First-principles data

compound  symmetry  case  lab value  functional  remark  result
stannous selenide  #139  -  SnSe (orthorhombic distorted rock salt, Pnma): refractive index 3.9 (300 K)  OFR2  -  reflectance at 589 nm 54.78 %; imaginary refractive index (589 nm) 3.027; refractive index at 193 nm 1.343; imaginary refractive index (193 nm) 1.462
Ni$_{2}$Ir$_{2}$Ge$_{3}$Si  #6  (010) biaxial strain, ε = +3%  -  GGA-PBEsol  -  V/N 14.4 A^3/atom
Ti$_{2}$PtCoSi$_{4}$  #6  -  -  MACE-MPA-0 (machine-learned potential)  doubtful: it relaxed to a cell whose proportions differ from the given one's by over 8%  B$_{0}$ 125 GPa
Hf$_{2}$Ru$_{2}$C$_{3}$  #12  uniaxial strain ∥ [001]: +0.75%  -  r²SCAN  -  computed E$_{gap}$ 0.00 eV
Bi$_{2}$SnGa  #225  -  -  rMS-RPBEl  -  computed E$_{gap}$ 0.00 eV
BiNiPbF  #129  -  -  GGA-PBEsol  -  V/N 20.0 A^3/atom
Fe2YO  Imma  -1.5% uniaxial strain along [010], other dimensions held  -  r²SCAN  -  magnetic moment 0.05 μB/atom
ordered BaZn$_{0.5}$Mg$_{0.5}$  #44  using the Ba$_{2}$ZnAl cell parameters  -  HSE12s+SOC  -  Fermi-surface average of v$_{F}$ 3.828 10⁵ m/s
La2Ni4CuSi3  P-4m2  -  -  r²SCAN  -  V/N 16.1 A^3/atom
BiSnTl  #160  -  -  GGA-PBEsol  -  density ρ 8.833 g/cc; average distance from each atom to its closest neighbor 3.098 angstrom; a-axis lattice constant 4.364 angstrom; lattice constant c 18.19 angstrom; average distance from the Tl site to its 6 nearest neighbors 3.363 angstrom
MnTeS$_{2}$  #166  (0001) biaxial strain, ε = -2%  -  GGA-PBEsol  -  a-axis lattice constant 3.283 angstrom; lattice constant c 23.79 angstrom; density ρ 5.532 g/cc; average distance from each atom to its closest neighbor 2.385 angstrom; d$_{min}$(S–first shell) 2.280 angstrom; maximum first-shell S–neighbour separation r$_{max}$ 2.280 angstrom
Ir$_{2}$Au$_{3}$PtFe$_{2}$  #47  -  -  GGA-PBEsol  -  maximum first-shell Au–neighbour separation r$_{max}$ 2.787 angstrom
Ga$_{6}$Ba$_{5}$  #187  -  -  HSE06  -  lowest zone-centre optic mode frequency (negative when imaginary) 43.80 cm-1
Ba3Sn2O7  Cmmm  -2.4% biaxial strain in the (100) plane  -  HSE06  -  maximum first-shell Ba–neighbour separation r$_{max}$ 2.937 angstrom
TiMoS2Te2  P-6m2  +2.25% biaxial strain in the (0001) plane  -  rev-vdW-DF2  -  strain along the (0001) plane normal -1.414 %
CdLiRbSe$_{2}$  #119  -  -  LDA  -  elastic-constant Debye temperature T$_{D}$ 196.4 K
ZnMg$_{2}$S$_{2}$Te  #36  -  -  PET-OMat-S (machine-learned potential)  -  formation enthalpy -1.05 eV per atom
BaCdAg2Te2F2  P4mm  -  -  PET-MAD-S 1.6 (machine-learned potential)  without LO-TO splitting  highest optical phonon frequency at Γ 278 cm-1
Al$_{2}$Ag$_{3}$PdZr$_{2}$  #156  -  -  GGA-PBEsol  -  formation enthalpy -0.35 eV per atom
MoH3F3  R3m  -  -  rev-vdW-DF2  -  hole conductivity effective mass (directional harmonic mean) 1.484 m_e
La4Au3Zn  Pmm2  -  -  HSEsol+SOC  -  V/N 26.9 A^3/atom
zircon-type scandium(III) phosphate  #141  uniaxial strain ∥ [100]: +1.6%  -  GGA-PBEsol  -  hole conductivity effective mass (directional harmonic mean) 2.431 m_e; E(ε) − E(0) 1.764 meV per atom; longitudinal stress in uniaxial tension (+) or compression (−) 3.716 GPa
CsCdInCl6  P312  -  -  PET-MAD-S 1.6+D3(BJ) (machine-learned potential)  -  formation enthalpy -1.67 eV per atom
HfSiO4  Cmmm  on the lattice of TiSiO4  -  GGA-PBEsol  -  average distance from each atom to its closest neighbor 1.786 angstrom; average distance from the Hf site to its 6 nearest neighbors 1.989 angstrom
C4H5IN2O  P-1  -  -  rVV10  -  hole conductivity effective mass (directional harmonic mean) 2.995 m_e
Sr2AgHgBi2  P3m1  -0.75% biaxial strain in the (0001) plane  -  r²SCAN  -  V/N 31.5 A^3/atom
CaSr$_{5}$O$_{6}$  #12  -  -  MACE-MPA-0 (machine-learned potential)  -  lowest zone-centre optic mode frequency (negative when imaginary) 105.2 cm-1
Hg$_{2}$SiTe$_{4}$  #121  -  -  GGA-PBEsol  -  single-crystal elastic constant C13 22.10 GPa; single-crystal elastic constant C33 33.15 GPa; single-crystal elastic constant C44 19.66 GPa; Poisson's ratio (Hill) 0.289; polycrystalline P-wave velocity 2.516 km/s; transverse sound velocity v$_{t}$ of the polycrystalline aggregate 1.371 km/s
NbRu5Si4  P4/mmm  -  -  v2-sregTM  -  density of states within about 0.2 eV of the Fermi energy 0.382 states/eV per atom
ordered Rb$_{2}$Al$_{2.5}$In$_{0.5}$  #44  (001) biaxial strain, ε = +1%  -  r²SCAN  -  E(ε) − E(0) 1.132 meV per atom; avg. in-plane stress (+ = tension) 0.543 GPa
ordered Hf$_{0.625}$Zr$_{0.375}$N  #10  (001) biaxial strain, ε = -0.75%  -  MACE-MPA-0 (machine-learned potential)  -  V/N 11.8 A^3/atom
FeGa$_{2}$Ag$_{3}$SeS$_{5}$  #1  -  -  GGA-PBEsol  -  V/N 21.1 A^3/atom